Calculated properties

We ran ωB97M-V//ωB97X-D3(BJ) on gaseous RuHCl3 (name: trichlorohydridoruthenium) (remark: a ground state's spin is unsure) and found that its Ru 4d contribution to the hole orbital after ionisation without geometry relaxation is 66 %, its Cl 3p contribution to the hole orbital after ionisation without geometry relaxation is 33 % and its RMS radius of the orbital vacated by vertical ionization is 1.6 Å.

We ran HSE06 on r²SCAN geometries on H_i at the Si core of the Lomer edge dislocation in SiC (silicon carbide) in F-43m, #216 (Burgers vector 1/2⟨110⟩, line along ⟨110⟩, glide plane (001), core structure: 5/7 ring, one defect per 12.3 Å of line) (remark: the same calculation in r2SCAN missed its lab check in Si; the crystal between the cell's cores is strongly sheared) and found that its dislocation binding energy of the defect with charge +1, positive if attractive is 2.21 eV.

When an O atom (bonded to 4 Zn; 2.74 Å from the defect) at an O vacancy holding one H (charge -1; as H on metal; the missing O was bonded to 4 Zn; nearest metals Zn at 1.1 Å, Zn at 1.6 Å, Zn at 2.2 Å, Zn at 3.2 Å and Zn at 3.3 Å) in In-Ga-Zn oxide (amorphous, 1:1:4 metal atomic ratio) is calculated with LAK on r²SCAN geometries (remark: such values missed their lab check; a learned potential made the glass; metals trap two of the electrons, and in HSE06 such forms are almost never as stable as charge +1; includes a lasting rearrangement of the glass), the ¹⁷O quadrupolar coupling constant C_Q is 3.09 MHz.

When an O atom (bonded to 2 In and 1 Ga at 1.88 to 2.14 Å) in amorphous In-Ga mixed oxide with a molar In-to-Ga ratio of 2:1 (defect-free, quenched sample 1) is calculated with DFT (r2SCAN) (remark: such values missed their lab check; a learned potential made the glass), the ¹⁷O quadrupolar coupling constant C_Q is 5.52 MHz and the quadrupole asymmetry parameter η is 0.63.

We ran r²SCAN+SOC on Ge3 Ni1 Y1 in Cmmm, #65 (r2SCAN structure, axes a < c < b) and found that its average Fermi velocity is 7.38 ×10⁵ m/s.

We ran ωB97M-V//ωB97X-D3(BJ) on the gas-phase dissociation Hf(EtCp)(NMe2)3⁺ → Hf(NMe2)3 + EtCp⁺ (remark: not checked against measurements; a ground state's spin is unsure) and found that its 0 K dissociation energy is 5.70 eV.

When a pair of neutral B and Ge atoms in vacuum (lowest electronic state found, spin-unrestricted) is calculated with scalar-relativistic MP2 (remark: unlike r2SCAN's), the 2M_S at R = 1.5 Å is 3.

When gaseous n-C3F7I⁺ (doublet, cation of: heptafluoro-1-iodopropane) is calculated with ωB97X-D3(BJ), the shortest C–F bond distance is 1.299 Å, the length of the longest C–F bond is 1.348 Å, the shortest C–C bond distance is 1.556 Å, the C-C bond length (max.) is 1.567 Å and the C-I bond distance is 2.311 Å.

We ran HSE06 on r²SCAN+rVV10 geometries on planar-constrained hexagonal h-AlN with 8.33% of the cations replaced by Lu (clamped to the wurtzite phase's (0001) plane at +2% biaxial strain, one quasi-random Al44Lu4N48 cell) (remark: not checked against measurements) and found that its relative energy with respect to the wurtzite film is 263.3 meV per formula unit.

We ran DFT (r2SCAN) on an O atom (bonded to 2 In and 2 Zn at 1.99 to 2.16 Å) in amorphous In-Zn mixed oxide with a molar In-to-Zn ratio of 1:1 (defect-free, quenched sample 4) (remark: such values missed their lab check; a learned potential made the glass) and found that its ¹⁷O quadrupolar coupling constant C_Q is 3.48 MHz and its quadrupole asymmetry parameter η is 0.25.

We ran RPBE on rescaled rev-vdW-DF2 geometries on substitutional Hf at a lattice site 3.9 Å below the stepped Ru(10-15) surface (remark: the same calculation in rev-vdW-DF2 missed its lab check on pure metals) and found that its reaction energy ΔE for host + Hf(s) → Hf-substituted host + Ru(s) is -0.86 eV.

We ran LAK on r²SCAN geometries on an In atom (bonded to 6 O at 2.12 to 2.59 Å) in amorphous InGaZnO4 (defect-free, quenched sample 7) (remark: such values missed their lab check, which had only other elements; a learned potential made the glass) and found that its ¹¹⁵In C_Q is -183 MHz.